When a surface Ru atom (bonded to 9 Ru, and to O and C of the adsorbate; 1.2 Å below the adsorbate-free surface's top heavy atom; one of 2 alike) beside intact adsorbed RuCpEt(CO)2 on Ru(0001), with a quarter layer of O in hcp hollows (2×2) (coverage 0.99 per nm²) is calculated with r2SCAN ΔSCF on r2SCAN+rVV10 geometries (remark: its lab check passed, but had no case like this; at best metastable, as a reacted form is lower), the Ru 3d5/2 XPS peak position on a Fermi-referenced binding-energy scale calibrated with one measured line is 279.78 eV, the Ru 3d5/2 binding energy shift relative to the substrate peak is -0.21 eV, the Ru 3d5/2 initial-state shift vs. the substrate line is -0.17 eV and the final-state contribution to the Ru 3d5/2 core-level shift relative to the substrate peak is -0.04 eV.